First-principles data

At the DFT-r2SCAN level, Ca<sub>2</sub>FeN<sub>2</sub> in C2/m shows a density-of-states mass of the electrons of 2.69 mₑ, an electron mass in the lightest direction of 0.45 mₑ, an electron mass in the heaviest direction of 5.40 mₑ, an electrons' distance to the next band at their edge of 0.20 eV, a density-of-states mass of the holes of 3.06 mₑ and a hole mass in the lightest direction of 1.00 mₑ.
According to r2SCAN+D4, BiRhS in Pca2<sub>1</sub> has a density-of-states mass of the electrons of 1.288 mₑ, an electron mass in the lightest direction of 0.405 mₑ, an electron mass in the heaviest direction of 0.653 mₑ, an electrons' distance to the next band at their edge of 0.11 eV, a density-of-states mass of the holes of 1.402 mₑ and a hole mass in the lightest direction of 0.34 mₑ.